## Pb<sub>5</sub>Te<sub>4</sub>S (space group No. 166)
r2SCAN+rVV10 results
V/N: 32.4 Å³ per atom

## RbK3Ru2O8 (space group P-3m1)
DFT (r2SCAN) results
V/N: 19.5 Å³ per atom

## TeSe<sub>2</sub> (space group No. 166)
r2SCAN+rVV10 results
V/N: 28.0 Å³ per atom

## NaCuAlF6 (space group C2/c)
r2SCAN+U results
V/N: 11.9 Å³ per atom

## KCeCu<sub>2</sub>P<sub>2</sub> (space group No. 164)
DFT (r2SCAN) results
V/N: 21.0 Å³ per atom

## Ti<sub>2</sub>Pd<sub>3</sub>Sn (space group No. 164)
DFT (r2SCAN) results
V/N: 16.4 Å³ per atom

## Lu3Pd5 (space group Cmcm)
DFT (r2SCAN) results
V/N: 18.5 Å³ per atom

## Ti<sub>3</sub>AgC (space group No. 63)
DFT (r2SCAN) results
V/N: 14.8 Å³ per atom

## Ti4Nb2Ge3N3 (space group C2/c)
DFT (r2SCAN) results
V/N: 13.3 Å³ per atom

## HfFePt<sub>2</sub> (space group No. 123)
DFT (r2SCAN) results
V/N: 15.4 Å³ per atom

## Ba<sub>12</sub>Ag<sub>6</sub>In (space group No. 204)
DFT (r2SCAN) results
V/N: 42.5 Å³ per atom

## La<sub>5</sub>CoRh (space group No. 11)
DFT (r2SCAN) results
V/N: 31.8 Å³ per atom